Computed values

With r2SCAN meta-GGA, we obtain for Ca2NiAlO5 in Ima2 a maximum local moment m$_{max}$ of 1.01 μB, a saturation magnetization of 0.11 T, a magnitude of the spin polarization at the Fermi level of 100 % and an energy of the lowest non-ferromagnetic order relative to the ferromagnetic state of 14 meV per magnetic atom.
Calculations on a (112)-oriented surface of Al2BiP (aluminum bismuth phosphide) in I-42d, No. 122 with r2SCAN meta-GGA yield a surface formation energy of 0.8 J/m².
Calculations on rhombohedral SnPb$_4$TeS$_4$ in R3m with HSE06 hybrid DFT yield a calculated minimum direct energy gap of 0.71 eV.
With r²SCAN+rVV10, we obtain for a (1 0 0) slab of CuAu-ordered GaInP$_2$ a surface formation energy of 0.9 J/m².
With Boltzmann equation in r²SCAN+rVV10, we obtain for half-Heusler LiZnAs in F-43m an off-diagonal fraction κ$_{OD}$/κ$_L$ at 300 K (BTE, r2SCAN) of 1.01 %, a ratio of maximum to minimum directional lattice thermal conductivity at 300 K from the Boltzmann transport equation with the r2SCAN functional of 1.00, a lattice thermal conductivity along the least conductive direction at 300 K (BTE, r2SCAN) of 7.30 W/m-K, an average phonon linewidth-to-frequency ratio at 300 K from the Boltzmann transport equation with r2SCAN of 1.36 % and an average lattice thermal conductivity at 300 K from the Boltzmann transport equation with r2SCAN of 7.30 W/m-K.
Calculations on rhombohedral Ga$_3$O$_7$As in R3m with r2SCAN meta-GGA yield a largest eigenvalue of κ$_{lat}$ (r2SCAN, phonon BTE, T = 300 K) of 5.16 W/m-K.
With HSE06 hybrid DFT, we obtain for tetragonal BiCaK in P4/nmm an E$_f$ of -0.8 eV per atom.
Experiment gives InLiTe2 (I-42d) a band gap of 1.46 eV (chalcopyrite). With HSE06 hybrid DFT, we obtain for chalcopyrite InLiTe$_2$ a calculated minimum direct energy gap of 2.24 eV.